yttrium mercury telluride YHg2Te (Cmcm, #63) by r2SCAN+rVV10 -> heat of formation -0.86 eV/atom
sodium palladium oxide Na2PdO2 (Immm, #71) by r²SCAN -> heat of formation -1.24 eV/atom
niobium indium carbide Nb5InC2 (Immm, #71) by r²SCAN -> heat of formation -0.30 eV/atom
Cu6CrO8Cl (Fm-3m, #225) by r2SCAN+U -> heat of formation -1.00 eV/atom
Ag-Al compound Ag5Al3 (C2/m, #12) by r²SCAN -> heat of formation -0.03 eV/atom
ordered ZnSnSb0.5P1.5 (P2221, #17) by r²SCAN -> heat of formation -0.18 eV/atom
Ti6Si2B (P-62m, #189) by r²SCAN -> heat of formation -0.70 eV/atom
TiCuAl2 (P4/mmm) by r²SCAN -> heat of formation -0.41 eV/atom
Zr-Mo compound ZrMo7 (P4/mmm, #123) by r²SCAN -> heat of formation -0.01 eV/atom
CaSbO2Cl (P21/m, #11) by r2SCAN+rVV10 -> heat of formation -2.34 eV/atom
lithium molybdenum oxide Li3MoO4 (I-42m, #121) by r²SCAN -> heat of formation -2.21 eV/atom
zirconium tantalum oxide ZrTaO4 (P21/c, #14) by r2SCAN+rVV10 -> heat of formation -3.25 eV/atom
mitrofanovite Pt3Te4 by r2SCAN+rVV10 -> heat of formation -0.41 eV/atom
Ti4Co3 (R-3) by r²SCAN -> heat of formation -0.28 eV/atom
Pd-Zn compound Pd3Zn4 (Immm, #71) by r²SCAN -> heat of formation -0.52 eV/atom
La2MgSb4 (P-4m2) by r²SCAN -> heat of formation -0.99 eV/atom